Computed values

methylated amorphous SiO2 (a model of SiOCH), with 2.8 Si-CH3 and 1.4 OH per nm², reaction OH* + PhCOOH → C7H5O2* + H2O (PhCOOH = benzoic acid), 1.45 nm² cell, gas at 10 Pa by transition-state theory on ωB97M-V//r2SCAN+rVV10 (remark: r2SCAN+rVV10 missed its lab check on sticking probabilities; one patch of a glass that a learned potential made; the slab may have a lower form) -> activation energy of the reaction from the adsorbed state, from the local Arrhenius slope at 250 °C 1.02 eV, log10(k/s⁻¹) from the adsorbed state at 250 °C 2.6, log10 k<sub>r</sub> (reverse reaction, k<sub>r</sub> in s⁻¹) at 250 °C 4.2, log10 of the reactive sticking coefficient at 250 °C -7.6
TiN (100), bare, reaction MoO2Cl2 → MoO2Cl* + Cl* at a full inhibitor layer of trichloro(propyl)silane (bound by Si(nPr)Cl3 → SiC3H7Cl2* + Cl*; 1.7 per nm²), less one molecule per cell,, 10 Pa gas pressure, 1.78 nm² cell by transition-state theory on r2SCAN+rVV10 (remark: not checked against measurements; its electronic state is in doubt; with estimated vibrations) -> activation energy of the reaction from the adsorbed state, from the local Arrhenius slope at 400 °C 1.16 eV, log10 of the frequency factor for reaction of the adsorbed molecule in s⁻¹ at 400 °C 13.2, log10(k/s⁻¹) from the adsorbed state at 400 °C 4.6, log10 k<sub>r</sub> (reverse reaction, k<sub>r</sub> in s⁻¹) at 400 °C 10.9, log₁₀ of the forward reaction rate per surface site (s⁻¹) at 400 °C, back reaction ignored 4.0
amorphous Al<sub>2</sub>O<sub>3</sub> with 7.2×10¹⁴ OH/cm², reaction O-H* + SiCl4 → O-SiCl3* + HCl, 10 Pa gas pressure, 1.11 nm² cell by transition-state theory on r2SCAN+rVV10 (remark: this method missed its lab check on sticking probabilities; a higher saddle may lie on the way; includes a surface proton's move; one patch of a glass that a learned potential made; other bonds change too; the slab has a lower form) -> activation energy of the reaction from the adsorbed state, from the local Arrhenius slope at 250 °C 0.17 eV, log10 of the frequency factor for reaction of the adsorbed molecule in s⁻¹ at 250 °C 12.5, log10(k/s⁻¹) from the adsorbed state at 250 °C 10.9
bare W(110), reaction Zr(NMe2)4 → C8H23N4Zr* + H* (by C-H scission; Zr(NMe2)4 = tetrakis(dimethylamido)zirconium) at a full inhibitor layer of aniline (bound by aniline → C6H6N* + ½ H2; 2.0 per nm²), less one molecule per cell,, 1.48 nm² cell, gas at 10 Pa by transition-state theory on r2SCAN+rVV10 (remark: not checked against measurements; from a constrained structure, not a true saddle; with estimated vibrations) -> activation energy of the reaction from the adsorbed state, from the local Arrhenius slope at 250 °C 0.20 eV, log10 of the frequency factor for reaction of the adsorbed molecule in s⁻¹ at 250 °C 13.1, log10(k/s⁻¹) from the adsorbed state at 250 °C 11.2, log10 k<sub>r</sub> (reverse reaction, k<sub>r</sub> in s⁻¹) at 250 °C -1.6, log10 of the reactive sticking coefficient at 250 °C 0.0
hydroxylated monoclinic ZrO2(-111), with 4.5 bridging OH per nm², reaction C4H9S* + H2 → BuSH + H* at a full inhibitor layer of butanethiol (bound by BuSH + OH* → C4H9S* + H2O; 3.0 per nm²), 1.33 nm² cell, gas at 10 Pa by transition-state theory on ωB97M-V//r2SCAN+rVV10 (remark: r2SCAN+rVV10 missed its lab check on layers' densities and losses; a higher saddle may lie on the way; the reference surface relaxed to a lower form; the surface rearranged as it relaxed) -> activation energy of the reaction from the adsorbed state, from the local Arrhenius slope at 250 °C 0.78 eV, log10(k/s⁻¹) from the adsorbed state at 250 °C 4.8, log10 k<sub>r</sub> (reverse reaction, k<sub>r</sub> in s⁻¹) at 250 °C 12.1, log10 of the reactive sticking coefficient at 250 °C -15.1
β-Si<sub>3</sub>N<sub>4</sub>(0001) surface with OH and NH densities of 6.0 and 6.0 nm⁻², respectively, reaction Ru(tmm)(CO)3 → Ru(tmm)(CO)2* + CO (Ru(tmm)(CO)3 = tricarbonyl(trimethylenemethane)ruthenium) at a full inhibitor layer of (dimethylamino)trimethylsilane (bound by SiMe3(NMe2) + H* → SiC3H9* + C2H7N; 2.0 per nm²), 10 Pa gas pressure, 1.50 nm² cell by transition-state theory on rev-vdW-DF2//r2SCAN+rVV10 (remark: not checked against measurements; a higher saddle may lie on the way; an unconfirmed saddle; the slab has a lower form; with estimated vibrations) -> activation energy of the reaction from the adsorbed state, from the local Arrhenius slope at 250 °C 3.15 eV, log10(k/s⁻¹) from the adsorbed state at 250 °C -16.8, log10 k<sub>r</sub> (reverse reaction, k<sub>r</sub> in s⁻¹) at 250 °C 8.2, log10 of the reactive sticking coefficient at 250 °C -31.9
amorphous HfO<sub>2</sub> with 6.7×10¹⁴ OH/cm², reaction [C2H3O2]* + Hf(MeCp)2Me2 → Me* + [C2H3O2]Hf(MeCp)2Me* (Hf(MeCp)2Me2 = dimethylbis(methylcyclopentadienyl)hafnium) at a full inhibitor layer of acetic acid (bound by AcOH + OH* → C2H3O2* + H2O; 6.7 per nm²), 10 Pa gas pressure, 1.19 nm² cell by transition-state theory on r2SCAN+rVV10 (remark: not checked against measurements; from a constrained structure, not a true saddle; one patch of a glass that a learned potential made; with estimated vibrations) -> activation energy of the reaction from the adsorbed state, from the local Arrhenius slope at 250 °C 2.05 eV, log10 of the frequency factor for reaction of the adsorbed molecule in s⁻¹ at 250 °C 11.3, log10(k/s⁻¹) from the adsorbed state at 250 °C -8.4, log₁₀ of the forward reaction rate per surface site (s⁻¹) at 250 °C, back reaction ignored -15.7
amorphous TiO2 with 4.1 OH per nm², reaction [C2H5O]* + Ru(tmm)(CO)3 → [C2H5O]Ru(tmm)(CO)2* + CO (Ru(tmm)(CO)3 = tricarbonyl(trimethylenemethane)ruthenium) at a full inhibitor layer of ethanol (bound by EtOH + OH* → C2H5O* + H2O; 4.1 per nm²), less one molecule per cell,, 1.46 nm² cell, gas at 10 Pa by transition-state theory on optB88-vdW//r2SCAN+rVV10 (remark: not checked against measurements; an unconfirmed saddle; one patch of a glass that a learned potential made; with estimated vibrations) -> activation energy of the reaction from the adsorbed state, from the local Arrhenius slope at 250 °C 1.53 eV, log10(k/s⁻¹) from the adsorbed state at 250 °C -2.2, log10 k<sub>r</sub> (reverse reaction, k<sub>r</sub> in s⁻¹) at 250 °C 6.3, log10 of the reactive sticking coefficient at 250 °C -13.1
Ru (0001), bare, reaction Ru(chd)(CO)3 → C9H7O3Ru* + H* (by C-H scission; Ru(chd)(CO)3 = tricarbonyl(1,3-cyclohexadiene)ruthenium) at a full inhibitor layer of ethanol (bound by EtOH → C2H5O* + ½ H2; 5.7 per nm²), less one molecule per cell,, 10 Pa gas pressure, 1.57 nm² cell by transition-state theory on r2SCAN+rVV10 (remark: not checked against measurements; an unconfirmed saddle; the inhibitors move aside, over an unknown barrier; with estimated vibrations) -> activation energy of the reaction from the adsorbed state, from the local Arrhenius slope at 250 °C 0.46 eV, log10 of the frequency factor for reaction of the adsorbed molecule in s⁻¹ at 250 °C 10.2, log10(k/s⁻¹) from the adsorbed state at 250 °C 5.8, log10 k<sub>r</sub> (reverse reaction, k<sub>r</sub> in s⁻¹) at 250 °C 3.7, log10 of the reactive sticking coefficient at 250 °C -6.8
Si(100)-(2×1):H with one H per dimer atom, reaction Ru(dmbd)(CO)3 → Ru(dmbd)(CO)2* + CO (Ru(dmbd)(CO)3 = tricarbonyl(2,3-dimethylbutadiene)ruthenium), 10 Pa gas pressure, 1.18 nm² cell by transition-state theory on rev-vdW-DF2//r2SCAN+rVV10 (remark: this method missed its lab check on sticking probabilities; with estimated vibrations) -> activation energy of the reaction from the adsorbed state, from the local Arrhenius slope at 250 °C 1.63 eV, log10(k/s⁻¹) from the adsorbed state at 250 °C -1.8, log10 k<sub>r</sub> (reverse reaction, k<sub>r</sub> in s⁻¹) at 250 °C 4.9, log10 of the reactive sticking coefficient at 250 °C -15.7
amorphous Ta<sub>2</sub>O<sub>5</sub> with 4.7×10¹⁴ OH/cm², reaction OH* + BuPO3H2 → O2P(OH)Bu* + H2O (BuPO3H2 = butylphosphonic acid), 10 Pa gas pressure, 1.27 nm² cell by transition-state theory on HSE06-D3(BJ)//r2SCAN+rVV10 (remark: r2SCAN+rVV10 missed its lab check on sticking probabilities; a higher saddle may lie on the way; a lower path may exist; one patch of a glass that a learned potential made; the slab has a lower form; with estimated vibrations) -> activation energy of the reaction from the adsorbed state, from the local Arrhenius slope at 250 °C 0.15 eV, log10(k/s⁻¹) from the adsorbed state at 250 °C 12.2, log10 k<sub>r</sub> (reverse reaction, k<sub>r</sub> in s⁻¹) at 250 °C 12.3, log10 of the reactive sticking coefficient at 250 °C 0.0
Cu (111), bare, reaction PhCOOH → C7H5O2* + H* (by O-H scission; PhCOOH = benzoic acid), 10 Pa gas pressure, 0.88 nm² cell by transition-state theory on r2SCAN+rVV10 (remark: this method missed its lab check on sticking probabilities) -> activation energy of the reaction from the adsorbed state, from the local Arrhenius slope at 250 °C 0.54 eV, log10 of the frequency factor for reaction of the adsorbed molecule in s⁻¹ at 250 °C 12.6, log10(k/s⁻¹) from the adsorbed state at 250 °C 7.4, log10 k<sub>r</sub> (reverse reaction, k<sub>r</sub> in s⁻¹) at 250 °C 4.4, log10 of the reactive sticking coefficient at 250 °C -0.8